First-principles data

At the scalar-relativistic r2SCAN level, the In + Ba system (two neutral atoms in free space) (lowest electronic state found, the interaction energy over the bare nuclei's repulsion) (remark: not checked against measurements) shows a screening function (1.4 Å apart) of 0.00224, a screening function (1.5 Å apart) of 0.00168, a screening function (1.6 Å apart) of 0.00127, a screening function (1.8 Å apart) of 0.000707, a screening function (2 Å apart) of 0.000379 and a screening function (2.2 Å apart) of 0.000188.
According to scalar-relativistic r2SCAN, the N + O system (two neutral atoms in free space) (lowest electronic state found, the interaction energy over the bare nuclei's repulsion) (remark: not checked against measurements) has a screening function (0.6 Å apart) of 0.0509, a screening function (0.7 Å apart) of 0.0254, a screening function (0.8 Å apart) of 0.00941, a screening function (0.9 Å apart) of -0.000546 and a screening function (1 Å apart) of -0.00615.
According to scalar-relativistic r2SCAN, an isolated pair of neutral Si and As atoms (lowest electronic state found, the interaction energy over the bare nuclei's repulsion) (remark: not checked against measurements) has a screening function (1.1 Å apart) of 0.00810, a screening function (1.2 Å apart) of 0.00575, a screening function (1.3 Å apart) of 0.00389, a screening function (1.4 Å apart) of 0.00243, a screening function (1.5 Å apart) of 0.00130 and a screening function (1.6 Å apart) of 0.000461.
According to scalar-relativistic r2SCAN, the O + As system (two neutral atoms in free space) (lowest electronic state found, the interaction energy over the bare nuclei's repulsion) (remark: not checked against measurements) has a screening function (0.45 Å apart) of 0.0867, a screening function (0.5 Å apart) of 0.0704, a screening function (0.6 Å apart) of 0.0480, a screening function (0.7 Å apart) of 0.0336, a screening function (0.8 Å apart) of 0.0231 and a screening function (0.9 Å apart) of 0.0148.